Crystal, Symmetry, Functional, L*, CIELAB a*, b* (CIELAB color), "CIE 1976 a,b chroma"
Yb2Tl, Pnma, DFT (r2SCAN), 79, 0.00, -1, 1
TlCrBr3, Pm-3m, r²SCAN+U+rVV10, 34, -3, -12, 12